Task: estimate the r²SCAN result for TiV₄O₈ [C2/m, #12] (remark: not the ground state).
Answer: average V-site bond length (first coordination sphere) 1.986 Å